First-principles data

formula; symmetry; system; theory; defect formation energy E^f for a mid-gap Fermi level [eV]
RbGaCr2O8; C2/m; interstitial Ga, in equilibrium with the phases into which the crystal would decompose; r2SCAN with HSE06 band edges; 3.05
Zn(NH3)CO3; Pna21, No. 33; O_i, in equilibrium with the competing phases the host would decompose into; r2SCAN+rVV10 with HSE06 band edges; 3.77